{"compound": "MgSbZr (0 0 1)", "space_group": "No. 139", "system": "thickness t = 22.1 Å", "method": "HSE06", "remark": "doubtful: it includes the strain energy of another functional's geometry", "surface energy γ [J/m^2]": 0.55}
{"compound": "Cu2YZn (1 0 0)", "space_group": "No. 62", "system": "thickness t = 10.2 Å", "method": "HSE12+SOC", "remark": "doubtful: it includes the strain energy of another functional's geometry", "surface energy γ [J/m^2]": 1.36}
{"compound": "GeIrTi (11-20)", "space_group": "No. 187", "system": "thickness t = 4.2 Å", "method": "HSE06", "remark": "doubtful: it includes the strain energy of another functional's geometry", "surface energy γ [J/m^2]": 2.02}
{"compound": "Au8Ir (1 1 0)", "space_group": "No. 139", "system": "thickness t = 6.1 Å", "method": "HSE06", "remark": "doubtful: it includes the strain energy of another functional's geometry", "surface energy γ [J/m^2]": 1.01}
{"compound": "Ni5Sc4Sr (1 1 0)", "space_group": "No. 123", "system": "thickness t = 4.5 Å", "method": "HSE12", "remark": "doubtful: it includes the strain energy of another functional's geometry", "surface energy γ [J/m^2]": 1.03}
{"compound": "F6InZn (11-20)", "space_group": "No. 148", "system": "thickness t = 7.9 Å", "method": "HSE06", "remark": "doubtful: it includes the strain energy of another functional's geometry", "surface energy γ [J/m^2]": 0.36}
{"compound": "Ir5Rh4 (0 0 1)", "space_group": "No. 71", "system": "thickness t = 17.1 Å", "method": "HISS", "remark": "doubtful: it includes the strain energy of another functional's geometry", "surface energy γ [J/m^2]": 3.49}
{"compound": "As2LaNi (1 0 0)", "space_group": "No. 129", "system": "thickness t = 5.9 Å", "method": "HSE06", "remark": "doubtful: it includes the strain energy of another functional's geometry", "surface energy γ [J/m^2]": 1.03}
{"compound": "AgBiSTe (1 0 0)", "space_group": "No. 129", "system": "thickness t = 4.7 Å", "method": "PBEsol", "surface energy γ [J/m^2]": 0.21}
{"compound": "Ni3Ga2Al", "space_group": "P-3m1", "system": "(10-10) surface, 10.5 Å film", "method": "HSE06", "remark": "doubtful: it includes the strain energy of another functional's geometry", "surface energy γ [J/m^2]": 1.74}
{"compound": "B3NbSc (0 0 1)", "space_group": "No. 63", "system": "thickness t = 6.2 Å", "method": "PBEsol", "surface energy γ [J/m^2]": 3.53}
{"compound": "SrY3In2", "space_group": "Pmc21", "system": "(110) surface, 14.0 Å film", "method": "PBEsol", "surface energy γ [J/m^2]": 1.08}
{"compound": "Sc2Pd2Sn", "space_group": "P4/mbm", "system": "(100) surface, 7.5 Å film", "method": "PET-OMAD-S (machine-learned potential)", "surface energy γ [J/m^2]": 1.37}
{"compound": "Al5Co4Ta (1 1 0)", "space_group": "No. 123", "system": "thickness t = 4.0 Å", "method": "HSE06", "remark": "doubtful: it includes the strain energy of another functional's geometry", "surface energy γ [J/m^2]": 2.42}
{"compound": "FePtSc2 (1 1 0)", "space_group": "No. 123", "system": "thickness t = 11.2 Å", "method": "PET-OMat-S (machine-learned potential)", "surface energy γ [J/m^2]": 1.42}
{"compound": "AsC2Hf4Te (11-20)", "space_group": "No. 187", "system": "thickness t = 6.9 Å", "method": "SevenNet-l3i5 (machine-learned potential)", "surface energy γ [J/m^2]": 1.33}
{"compound": "B19 MoPt (1 1 0)", "system": "thickness t = 4.6 Å", "method": "rMS-RPBEl", "remark": "doubtful: it includes the strain energy of another functional's geometry", "surface energy γ [J/m^2]": 2.75}
{"compound": "CuGa4Y5 (1 1 0)", "space_group": "No. 123", "system": "thickness t = 7.4 Å", "method": "PBEsol", "surface energy γ [J/m^2]": 1.19}
{"compound": "Al4Ni5Zr (1 1 0)", "space_group": "No. 123", "system": "thickness t = 6.1 Å", "method": "PET-OMat-S (machine-learned potential)", "surface energy γ [J/m^2]": 1.49}
{"compound": "LaO4Sr (0 1 0)", "space_group": "No. 8", "system": "thickness t = 8.1 Å", "method": "r2SCAN", "surface energy γ [J/m^2]": 0.80}
{"compound": "Sc3SeS2", "space_group": "Immm", "system": "(100) surface, 5.5 Å film", "method": "LDA", "remark": "doubtful: it includes the strain energy of another functional's geometry", "surface energy γ [J/m^2]": 1.24}
{"compound": "CuP4 (0 1 0)", "space_group": "No. 14", "system": "thickness t = 7.3 Å", "method": "PBEsol", "surface energy γ [J/m^2]": 0.68}
{"compound": "TaPtZn2", "space_group": "P4mm", "system": "(110) surface, 8.0 Å film", "method": "PET-OMat-S (machine-learned potential)", "surface energy γ [J/m^2]": 1.62}
{"compound": "P2Pd7Sn (1 1 0)", "space_group": "No. 69", "system": "thickness t = 7.9 Å", "method": "r2SCAN+D3(BJ)", "remark": "doubtful: it includes the strain energy of another functional's geometry", "surface energy γ [J/m^2]": 1.56}
{"compound": "beta-AlH4Li (0 0 1)", "system": "thickness t = 13.0 Å", "method": "r2SCAN", "surface energy γ [J/m^2]": 0.15}
{"compound": "Ga2PdSc4Zn (11-20)", "space_group": "No. 166", "system": "thickness t = 7.0 Å", "method": "r2SCAN", "surface energy γ [J/m^2]": 1.35}
{"compound": "Cd2STe4Zn3 (11-20)", "space_group": "No. 160", "system": "thickness t = 6.5 Å", "method": "r2SCAN+rVV10", "surface energy γ [J/m^2]": 0.35}
{"compound": "Al2BGaP4 (11-20)", "space_group": "No. 156", "system": "thickness t = 5.5 Å", "method": "r2SCAN", "surface energy γ [J/m^2]": 0.80}
{"compound": "WMoGe4", "space_group": "P4/mmm", "system": "(110) surface, 7.0 Å film", "method": "HSE06", "remark": "doubtful: it includes the strain energy of another functional's geometry", "surface energy γ [J/m^2]": 2.04}
{"compound": "CuOSSc (1 0 1)", "space_group": "No. 129", "system": "thickness t = 9.9 Å", "method": "HSE06", "remark": "doubtful: it includes the strain energy of another functional's geometry", "surface energy γ [J/m^2]": 0.28}
{"compound": "MgN2Zr (0 0 1)", "space_group": "No. 62", "system": "thickness t = 11.1 Å", "method": "PET-OMat-S (machine-learned potential)", "surface energy γ [J/m^2]": 1.38}
{"compound": "IrPt (10-11)", "space_group": "No. 166", "system": "thickness t = 7.1 Å", "method": "r2SCAN", "surface energy γ [J/m^2]": 2.25}